crystal	theory	zero-point energy change on adsorption [eV]	net Bader charge on the adsorbate [e]	work function change on adsorption (one adsorbate per 1.23 nm²) [eV]	highest harmonic wavenumber of the adsorbate [cm-1]
CH₃OH adsorbed on Al/Cu-terminated η2-CuAl(001) (axes b < c < a)	rev-vdW-DF2	0.04	-0.15	-0.53	3233